Computed values

(110) surface of molybdenum with a 2×1 superstructure of oxygen in threefold hollows at half-monolayer coverage, C atom (in C2H6N; bonded to 3 H and N; one of 2 alike) of reacted HfCp(NMe2)3 (split into C9H17HfN2 (on Mo and O) and C2H6N (on Mo)), adsorbate coverage of 0.89 per nm²
functional: PBEsol ΔSCF on r2SCAN+rVV10 geometries
remark: not checked against measurements; other products may be lower
C 1s binding energy shift with respect to C bound to 3 H and one N in gaseous CpHf(NMe2)3 after addition of the adsorbate-free surface's work function: -0.27 eV

(101) face of alpha-cristobalite SiO2 carrying 4.9 hydroxyls per square nanometre as single silanols, C atom (in C3H8AlO2; bonded to H, O and 2 C) of the adsorbed product of the step O-AlMe(OiPr)* + H2O → O-Al(OH)(OiPr)* + CH4 (earlier: AlMe2(OiPr) monomer binds at O-H and loses Me as CH4), adsorbate coverage of 0.61 per nm²
functional: HSE06 ΔSCF on r2SCAN+rVV10 geometries
remark: not checked against measurements; the product may have lower forms
C 1s core-level shift with respect to C bound to H, O and 2 C in gas-phase dimethylaluminum isopropoxide: -0.17 eV

O-covered Ir(111) (0.25 ML, fcc sites, 2×2), C atom (bonded to H, 2 C and Mg; one of 5 alike) of intact adsorbed MgCp2, adsorbate coverage of 0.98 per nm²
functional: r2SCAN ΔSCF on r2SCAN+rVV10 geometries
remark: not checked against measurements; partly dissociated, with a bond stretched by over 18%
core-level C 1s binding-energy shift (relative to C bonded to H, 2 C and Mg in gaseous MgCp2, after adding the adsorbate-free surface's work function): -0.41 eV
initial-state part of the C 1s shift (relative to C bonded to H, 2 C and Mg in gaseous MgCp2, after adding the adsorbate-free surface's work function): 2.07 eV
final-state (screening) part of the C 1s shift (relative to C bonded to H, 2 C and Mg in gaseous MgCp2, after adding the adsorbate-free surface's work function): -2.48 eV

bare Si(100), with buckled dimers (p(2×2)), C atom (bonded to 2 C and N) of intact adsorbed aniline, coverage 0.85 per nm²
functional: PBEsol ΔSCF on r2SCAN+rVV10 geometries
remark: not checked against measurements; less sure, as electrons probably drifted into a level that the hole pulls down
C 1s CLS (ref. C bonded to N and 2 C in gaseous aniline): -0.54 eV

bare, unpassivated (0001) surface of the α polymorph of Al2O3, C atom (bonded to 3 H and Si; one of 6 alike) of intact adsorbed SiMe3(NHSiMe3), adsorbate coverage of 0.73 per nm²
functional: r2SCAN ΔSCF on r2SCAN+rVV10 geometries
remark: not checked against measurements
core-level C 1s binding-energy shift (relative to C bonded to 3 H and Si in gaseous SiMe3(NHSiMe3)): -0.39 eV
initial-state part of the C 1s shift (relative to C bonded to 3 H and Si in gaseous SiMe3(NHSiMe3)): 0.59 eV
final-state (screening) part of the C 1s shift (relative to C bonded to 3 H and Si in gaseous SiMe3(NHSiMe3)): -0.98 eV

pristine Cu(111), C atom (bonded to 3 H and N) of intact adsorbed MeNH2, adsorbate coverage of 1.14 per nm²
functional: r2SCAN ΔSCF on r2SCAN+rVV10 geometries
remark: not checked against measurements
core-level C 1s binding-energy shift (relative to C bonded to 3 H and N in gaseous MeNH2, after adding the adsorbate-free surface's work function): -0.76 eV
initial-state part of the C 1s shift (relative to C bonded to 3 H and N in gaseous MeNH2, after adding the adsorbate-free surface's work function): 1.66 eV
final-state (screening) part of the C 1s shift (relative to C bonded to 3 H and N in gaseous MeNH2, after adding the adsorbate-free surface's work function): -2.42 eV

pristine Ru(0001), C atom (in C4H10NSi; bonded to 2 H and C, and to 2 Ru of the surface) of reacted SiH3(NEt2) (split into C4H10NSi (on Ru) and 3 × H (on Ru)), adsorbate coverage of 0.99 per nm²
functional: PBEsol ΔSCF on r2SCAN+rVV10 geometries
remark: not checked against measurements; other products may be lower
core-level C 1s binding-energy shift (relative to C bonded to 3 H and C in gaseous SiH3(NEt2), after adding the adsorbate-free surface's work function): -1.19 eV

bare TiN(100), C atom (bonded to 2 H, O and C) of intact adsorbed EtOH, coverage 0.86 per nm²
functional: RPBE ΔSCF on r2SCAN+rVV10 geometries
remark: not checked against measurements; the hole is probably overscreened in this small cell
core-level C 1s binding-energy shift (relative to C bonded to 2 H, O and C in gaseous EtOH, after adding the adsorbate-free surface's work function): -1.86 eV

hydroxylated m-HfO2(-111) with terminal and bridging OH coverages of 2.3 and 2.3 nm⁻², C atom (bonded to H, 2 C and Mg, and to Hf of the surface) of intact adsorbed MgCp2, adsorbate coverage of 0.76 per nm²
functional: HSE06 ΔSCF on r2SCAN+rVV10 geometries
remark: not checked against measurements; partly dissociated, with a bond stretched by over 18%
C 1s BE shift from Cp2Mg vapor (reference atom: C bonded to H, 2 C and Mg): -1.50 eV

bare CoSi2(111), ending in a Si-Co-Si trilayer, C atom (bonded to 3 H and N; one of 8 alike) of intact adsorbed Hf(NMe2)4, coverage 0.91 per nm²
functional: r2SCAN ΔSCF on r2SCAN+rVV10 geometries
remark: not checked against measurements
C 1s XPS chemical shift vs. C bonded to 3 H and N in tetrakis(dimethylamido)hafnium vapor with the work function of the adsorbate-free surface added: -0.28 eV
initial-state contribution to the C 1s core-level shift relative to C bonded to 3 H and N in gas-phase Hf(NMe2)4, with the work function of the adsorbate-free surface added: 1.83 eV
final-state (screening) part of the C 1s shift (relative to C bonded to 3 H and N in gaseous Hf(NMe2)4, after adding the adsorbate-free surface's work function): -2.11 eV

bare Si0.5Ge0.5(100), with buckled dimers (p(2×2)), C atom (bonded to 3 F and C; one of 2 alike) of intact adsorbed hexafluoroacetylacetone (enol), coverage 0.82 per nm²
functional: r2SCAN ΔSCF on r2SCAN+rVV10 geometries
remark: not checked against measurements; one random arrangement of the alloy; less sure, as electrons probably drifted into a level that the hole pulls down
shift in C 1s binding energy from that of C bonded to 3 F and C in hexafluoroacetylacetone vapor (1.34, 1.34, 1.34 and 1.52 Å from its non-hydrogen neighbors): -2.29 eV
final-state (screening) part of the C 1s shift (relative to C bonded to 3 F and C in gaseous Hhfac, 1.34, 1.34, 1.34 and 1.52 Å from its heavy neighbours): -1.74 eV

nitrided SiO2 on the polar faces of 4H-SiC, C atom (bonded to 1 C at 1.67 Å and 3 Si at 1.89 to 1.92 Å; 0.0 Å from the defect's centre; at the interface at the Si face (0001) of 4H-SiC) at a C dangling bond (backed by three Si, a C adatom over a second-layer C) (charge +1; at the interface at the Si face (0001) of 4H-SiC) in a stack
functional: r2SCAN ΔSCF on HSE06 geometries
remark: atoms' shifts narrowly missed their lab check; one small model of the interface
C 1s core-level shift (CLS) referenced to the average binding energy inside the 4H-SiC with the defect absent: 2.12 eV